DFT results

Crystal  Case  Functional  Remark  Result
H-terminated Si(111) (one H per surface Si) after addition of 2.6 HCl per nm²  recoil ejection of Si from the surface, kick along the outward normal to the Si atom and not to its ligands, which has 1 Si-Si and 3 Si-Cl bonds to the surface or its ligands and lies 0.82 Å below the highest atom, 1.15 nm² cell at 0 K, one trajectory after a recoil of 4.707 eV, the departing fragment being the kicked atoms with any ligands that hung on them, less any that have broken away  r2SCAN molecular dynamics  -  sphere-projected magnetic moment of the leaving fragment at 49.21 fs 0.51 μB
Cl-modified a-HfO<sub>2</sub> (O → 2 Cl, 2.5 per nm²), initially bare  recoil ejection of HfCl from the surface, kick along the outward normal to the group HfCl as a whole with ligands that it shared with its neighbours, which has 3 Hf-O, 3 Hf-Cl and 1 Cl-Hf bonds to the surface and whose Hf lies 3.63 Å below the highest atom, 1.19 nm² cell at 0 K, one trajectory after a recoil of 19.79 eV, the departing fragment being the kicked atoms with any ligands that hung on them, less any that have broken away  r2SCAN molecular dynamics  may be off, as the trajectory didn't conserve energy well; a learned potential made the glass  sphere-projected magnetic moment of the leaving fragment at 410.27 fs 0.00 μB; sphere-projected magnetic moment of the leaving fragment at 452.27 fs 0.00 μB; sphere-projected magnetic moment of the leaving fragment at 506.12 fs 0.00 μB
fluorinated α-Al2O3(0001), with 15.3 bridging F per nm², then modified (O replaced by 2 F: 2.2 per nm²)  recoil ejection of AlF from the surface, kick along the outward normal to the group AlF as a whole, which has 4 Al-F bonds to the surface and whose Al lies 1.34 Å below the highest atom, 1.37 nm² cell at 0 K, one trajectory after a recoil of 13.36 eV, the departing fragment being the kicked atoms with any ligands that hung on them, less any that have broken away  r2SCAN molecular dynamics  -  sphere-projected magnetic moment of the leaving fragment at 7.25 fs 0.00 μB; sphere-projected magnetic moment of the leaving fragment at 14.82 fs 0.00 μB; sphere-projected magnetic moment of the leaving fragment at 23.25 fs 0.00 μB; sphere-projected magnetic moment of the leaving fragment at 35.69 fs 0.00 μB; sphere-projected magnetic moment of the leaving fragment at 48.05 fs 0.00 μB; sphere-projected magnetic moment of the leaving fragment at 61.67 fs 0.00 μB
OH-terminated a-InGaZnO<sub>4</sub>, reconstructed, with 5.2 Br/nm² substituted for OH  recoil ejection of GaBr from the surface, kick along the outward normal to the group GaBr as a whole with ligands that it shared with its neighbours, which has 4 Ga-O and 1 Br-In bonds to the surface and whose Ga lies 2.33 Å below the highest atom, 1.16 nm² cell at 0 K, one trajectory after a recoil of 16.91 eV, the departing fragment being the kicked atoms with any ligands that hung on them, less any that have broken away  r2SCAN molecular dynamics  a learned potential made the glass  sphere-projected magnetic moment of the leaving fragment at 11.8 fs 0.00 μB; sphere-projected magnetic moment of the leaving fragment at 23.8 fs 0.00 μB; sphere-projected magnetic moment of the leaving fragment at 37.3 fs 0.00 μB; sphere-projected magnetic moment of the leaving fragment at 50.8 fs 0.00 μB; sphere-projected magnetic moment of the leaving fragment at 65.8 fs 0.00 μB; sphere-projected magnetic moment of the leaving fragment at 80.8 fs 0.00 μB
NH<sub>2</sub>- and NH-bearing amorphous Si<sub>3</sub>N<sub>4</sub> in reconstructed form, with HF added at 0.9 per nm²  recoil ejection of SiF from the surface, kick along the outward normal to the group SiF as a whole, which has 3 Si-N bonds to the surface and whose Si lies 2.60 Å below the highest atom, 1.16 nm² cell at 0 K, one trajectory after a recoil of 17.08 eV, the departing fragment being the kicked atoms with any ligands that hung on them, less any that have broken away  r2SCAN molecular dynamics  a learned potential made the glass  sphere-projected magnetic moment of the leaving fragment at 6.48 fs 0.00 μB; sphere-projected magnetic moment of the leaving fragment at 13.16 fs 0.00 μB; sphere-projected magnetic moment of the leaving fragment at 21.65 fs 0.00 μB; sphere-projected magnetic moment of the leaving fragment at 33.05 fs 0.00 μB; sphere-projected magnetic moment of the leaving fragment at 49.48 fs 0.00 μB; sphere-projected magnetic moment of the leaving fragment at 67.75 fs 0.00 μB